PET-OMAD-S (machine-learned potential) gives Ga6AlAsSb6 [Imm2] (-0.5% uniaxial strain along [100]) a lowest zone-center optical phonon frequency (negative if imaginary) of 36.16 1/cm.